At the PBEsol on r²SCAN geometries level, interstitial H (3.8 Å into the electrode from the electrode's outer plane; nearest its centre are H at 0.0 Å, Pt at 1.8 Å and Pt at 1.8 Å) in a stack of monoclinic-phase HfO₂(010) between two Pt(111) electrodes (remark: atoms' shifts narrowly missed their lab check; one small model of the interface; a lower structure may be missing) shows a defect-induced initial-state Pt 4f binding-energy shift averaged over 2 atoms 1.8 Å from the defect center of -0.05 eV, a defect-induced initial-state Pt 4f binding-energy shift averaged over 2 atoms 1.9 Å from the defect center of -0.05 eV, a defect-induced initial-state Pt 4f binding-energy shift averaged over 3 atoms 3.1 Å from the defect center of -0.04 eV, a defect-induced initial-state Pt 4f binding-energy shift averaged over 4 atoms 3.2 Å from the defect center of -0.02 eV, a defect-induced initial-state Pt 4f binding-energy shift averaged over 3 atoms 3.4 Å from the defect center of -0.02 eV and a defect-induced initial-state Pt 4f binding-energy shift averaged over 2 atoms 3.5 Å from the defect center of -0.04 eV.